DFT results

* HfNb2WN4 in P-6m2, neutral v_{W} defect, supercell of 32 atoms: HSE12s density of states within about 0.4 eV of the Fermi level 0.235 states/eV per atom